We ran transition-state theory on HSE06-D3(BJ)//r2SCAN+rVV10 on the reaction O-H* + Hf(NEtMe)4 → O-Hf(NEtMe)3* + HNEtMe (Hf(NEtMe)4 = tetrakis(ethylmethylamido)hafnium) on SiOCH, modeled as methylated amorphous SiO$_{2}$ with 2.8 Si-CH$_{3}$ and 1.4 OH per nm² (10 Pa gas pressure, 1.45 nm² cell) (remark: r2SCAN+rVV10 missed its lab check on sticking probabilities; an upper limit; no saddle was found; one patch of a glass that a learned potential made; the slab may have a lower form) and found that its log10 of the site-normalised net rate (s⁻¹) at 150 °C, parallel reactions not considered is 4.1, its log10 of the site-normalised net rate (s⁻¹) at 250 °C, parallel reactions not considered is 4.1, its log10 of the site-normalised net rate (s⁻¹) at 350 °C, parallel reactions not considered is 4.0 and its log10 of the site-normalised net rate (s⁻¹) at 450 °C, parallel reactions not considered is 4.0.